Calculated properties

Q: What does r²SCAN+rVV10 give for the reaction [C2H3O2]* + HfCp2Me2 → Me* + [C2H3O2]Hf(C5H5)2Me* (HfCp2Me2 = bis(cyclopentadienyl)dimethylhafnium) at a full inhibitor layer of acetic acid (bound by AcOH → C2H3O2* + ½ H2; 7.6 per nm²), less one molecule per cell, on Ru (0001), bare (1.57 nm² cell) (remark: an unconfirmed saddle)?
A: The qB(reacting Ru, TS) from Bader charge analysis is 0.04 e, the qB(reacting O, TS) from Bader charge analysis is -1.30 e, the qB(reacting Hf, TS) from Bader charge analysis is 2.23 e and the qB(reacting C, TS) from Bader charge analysis is -0.38 e.

Task: estimate the optB88-vdW//r²SCAN+rVV10 result for the reaction GaCl3 → GaCl2* + Cl* at a full inhibitor layer of aniline (bound by aniline → C6H6N* + ½ H2; 4.5 per nm²) on pristine TiN(100) (1.78 nm² cell) (remark: not checked against measurements; other bonds change too).
Answer: energy of the adsorbed products relative to the separated reactants -0.36 eV

Task: estimate the r²SCAN+rVV10 result for the reaction O-H* + Cu(dmap)2 → O-Cu(dmap)* + Hdmap (Cu(dmap)2 = bis(1-dimethylamino-2-propoxo)copper) at a full inhibitor layer of (dimethylamino)trimethylsilane (bound by SiMe3(NMe2) + H* → SiC3H9* + C2H7N; 0.7 per nm²) on methylated amorphous SiO2 (a model of SiOCH), with 2.8 Si-CH3 and 1.4 OH per nm² (1.45 nm² cell) (remark: one patch of a glass that a learned potential made; the slab may have a lower form).
Answer: qB(reacting H, TS) from Bader charge analysis 0.64 e and qB(reacting Cu, TS) from Bader charge analysis 1.09 e

Q: What does rev-vdW-DF2//r²SCAN+rVV10 give for the reaction Si(NCO)4 → Si(NCO)3* + NCO* at a full inhibitor layer of aniline (bound by aniline → C6H6N* + ½ H2; 5.4 per nm²) on Cu (111), bare (1.48 nm² cell) (remark: not checked against measurements; a surface atom is drawn up, over an unknown barrier; from a constrained structure, not a true saddle; its electronic state is in doubt)?
A: The ΔE‡ relative to the separated reactants is 2.88 eV, the transition-state energy relative to the adsorbed state is 3.26 eV and the shift of the transition-state energy by the inhibitor, inhibited less uninhibited surface, each at its best site is 2.29 eV.

Q: What does r²SCAN+rVV10 give for the reaction [C7H5O2]* + Hf(NMe2)4 → NMe2* + [C7H5O2]Hf(NMe2)3* (Hf(NMe2)4 = tetrakis(dimethylamido)hafnium) at a full inhibitor layer of benzoic acid (bound by PhCOOH → C7H5O2* + ½ H2; 2.0 per nm²) on W (110), bare (1.48 nm² cell)?
A: The qB(reacting W, TS) from Bader charge analysis is 0.29 e, the qB(reacting O, TS) from Bader charge analysis is -1.30 e, the qB(reacting Hf, TS) from Bader charge analysis is 2.46 e and the qB(reacting N, TS) from Bader charge analysis is -1.16 e.

Task: estimate the r²SCAN+rVV10 result for bis(ethylcyclopentadienyl)ruthenium adsorbed on HfO2(-111) (monoclinic, hydroxylated, terminal OH 2.3/nm², bridging OH 2.3/nm²) (1.31 nm² cell).
Answer: closest approach of the molecule's C to any surface Hf atom 2.87 angstrom and total Bader charge of the adsorbed molecule 0.04 e